{"formula": "AgBi2Se3F", "sg": "P21/m", "xc": "r2SCAN shifted to the HSE06 gap", "long-wavelength index of refraction": 3.65, "electronic dielectric constant": 13.3, "n at 589 nm": 4.77, "zero-frequency electronic birefringence Δn(0)": 0.640, "birefringence (λ = 589 nm)": 1.356, "direct-transition absorption onset at α = 1 × 10⁴ cm⁻¹ [eV]": 1.63}
{"formula": "Na2RuBr6", "sg": "P21/c", "xc": "r2SCAN+rVV10 shifted to the HSE06 gap", "long-wavelength index of refraction": 2.31, "electronic dielectric constant": 5.33, "n at 589 nm": 2.42, "zero-frequency electronic birefringence Δn(0)": 0.057, "birefringence (λ = 589 nm)": 0.732, "direct-transition absorption onset at α = 1 × 10⁴ cm⁻¹ [eV]": 1.69}
{"formula": "Bi2TiO5", "sg": "Cmcm, No. 63", "xc": "r2SCAN shifted to the HSE06 gap", "long-wavelength index of refraction": 2.32, "electronic dielectric constant": 5.37, "n at 589 nm": 2.44, "zero-frequency electronic birefringence Δn(0)": 0.169, "birefringence (λ = 589 nm)": 0.234, "Abbe no.": 13}
{"formula": "TlCu2Br2Cl", "sg": "Cmcm", "xc": "r2SCAN+rVV10 shifted to the HSE06 gap", "long-wavelength index of refraction": 2.09, "electronic dielectric constant": 4.37, "n at 589 nm": 2.17, "zero-frequency electronic birefringence Δn(0)": 0.094, "birefringence (λ = 589 nm)": 0.115, "Abbe no.": 19}
{"formula": "CoSb2O3I2", "sg": "P-1, No. 2", "xc": "r2SCAN+U+rVV10 shifted to the HSE06 gap", "long-wavelength index of refraction": 2.33, "electronic dielectric constant": 5.43, "n at 589 nm": 2.49, "zero-frequency electronic birefringence Δn(0)": 0.262, "birefringence (λ = 589 nm)": 0.359, "Abbe no.": 10}
{"formula": "Rb2MoI2Cl4", "sg": "I4/mmm, No. 139", "xc": "r2SCAN+U+rVV10 shifted to the HSE06 gap", "long-wavelength index of refraction": 1.99, "electronic dielectric constant": 3.97, "n at 589 nm": 2.10, "zero-frequency electronic birefringence Δn(0)": 0.098, "birefringence (λ = 589 nm)": 0.132, "direct-transition absorption onset at α = 1 × 10⁴ cm⁻¹ [eV]": 2.99}
{"formula": "Na4P2O7", "sg": "P212121, No. 19", "xc": "r2SCAN shifted to the HSE06 gap", "long-wavelength index of refraction": 1.50, "electronic dielectric constant": 2.25, "n at 589 nm": 1.51, "zero-frequency electronic birefringence Δn(0)": 0.008, "birefringence (λ = 589 nm)": 0.008, "Abbe no.": 76, "lab value": "refractive index 1.475 (single crystal, at 589 nm, least principal value)"}
{"formula": "TlAcSeS", "sg": "R3m, No. 160", "xc": "r2SCAN+rVV10 shifted to the HSE06 gap", "long-wavelength index of refraction": 2.54, "electronic dielectric constant": 6.45, "n at 589 nm": 2.74, "zero-frequency electronic birefringence Δn(0)": 0.015, "birefringence (λ = 589 nm)": 0.015, "direct-transition absorption onset at α = 1 × 10⁴ cm⁻¹ [eV]": 3.11}